Ga₂GeO₅ in P1̄, (101) slab by r2SCAN => surface formation energy 1.1 J/m²
Zn₅Te₄Se in P3m1, P dopant on a Se site by r²SCAN+rVV10, against HSE06's band edges => defect donor level below the conduction band edge 1.41 eV, acceptor energy level EA measured from the top of the valence band 0.10 eV, energy separation between the deepest defect level and the nearest band edge 0.10 eV
D8m W₅Si₃, (112) slab by LDA => surface formation energy 2.7 J/m²
CaRb₂P₂O₆ in R3̄m by HSE06 => computed smallest direct band-gap energy Eg,dir 7.15 eV, computed SOC-corrected band gap 6.35 eV, mass density 3.54 g/cm^3, energy relative to competing phases -3 meV atom⁻¹
Ti₄MgN₂ in Cmcm by r2SCAN => cell volume per atom 13 Å³/atom
Sc2CuSb4 in P-4m2, (111) surface by r2SCAN => surface formation energy 0.6 J/m²
In₇Zn₈BeP₈S₈ in R3m by B3LYP => mass density 4.12 g/cm^3, energy relative to competing phases 99 meV atom⁻¹
Pd₇LiAs₂ in I4/mmm by r2SCAN => cell volume per atom 16 Å³/atom
Ru₂ZrSc in Fm3̄m by r2SCAN => shear modulus μ 83 GPa, elastic modulus 215 GPa
Ni₆MgLa₁₂ in Im3̄ by r2SCAN => E_f -0.2 eV/atom
La3Pd6Al2 in Im-3m by r2SCAN => maximum local magnetic moment 0.09 μ_B, saturation magnetic polarisation Js 0.07 T, magnitude of the spin polarization at the Fermi level 21 %
Ag3AsS4 in Pmn21, interstitial H by r²SCAN, against HSE06's band edges => defect donor level below the conduction band edge 0.67 eV, energy separation between the deepest defect level and the nearest band edge 0.67 eV, acceptor energy level EA measured from the top of the valence band 0.89 eV, formation energy of H_i⁺ at the VBM 0.25 eV
InGa2N3 in Cmc21 by a search for surface states (r²SCAN+rVV10) (remark: may differ on a face or cut of like energy) => computed extent of unoccupied surface states into the band gap 0.12 eV, computed in-gap extent of occupied surface states above the bulk VBM 0.12 eV, computed part of the energy gap Eg taken up by surface states 0.23 eV
Zn₄CaTe₅ in P3m1, (213̄0) slab by r²SCAN+rVV10 => surface formation energy 0.3 J/m²
GaSiO₃ in P4₃2₁2 by HSE06 with spin-orbit coupling => difference between the direct and fundamental band gaps (HSE06+SOC) 0.45 eV, Eg(HSE06) − Eg(HSE06+SOC) 0.00 eV
NiZnSi₂O₆ in Pbca by r²SCAN+U => cell volume per atom 11 Å³/atom
CuSiAsTe in Pmn21 by r2SCAN => cell volume per atom 23 Å³/atom
NaGeSbO₅ in C2/c by the study of doping limits (r²SCAN+rVV10, against HSE06's band edges) => upper limit of the Fermi level under n-type doping, measured down from the CBM -0.13 eV, Fermi-level limit for hole doping, measured upward from the top of the valence band 1.29 eV
Mo₃KTe₃ in P6₃/m by r²SCAN+rVV10 => E_f -0.6 eV/atom
Lu4AsS3 in I4/mmm by r²SCAN+rVV10 => B0 106 GPa
Fe₂Ca₂N₃ in C2/m, (111) slab by r2SCAN => surface formation energy 1.1 J/m²
Ga₂BaI₆ in R3 by HSE06+D3 => cell volume per atom 41 Å³/atom
In₂Pt₂Ce in P2₁/m by r²SCAN+rVV10 (remark: the magnetic order is undecided) => net magnetic moment μ 0.0 μ_B/atom
TiBaSi₃O₉ in P6̄c2 by r2SCAN => shear modulus μ 62 GPa, elastic modulus 158 GPa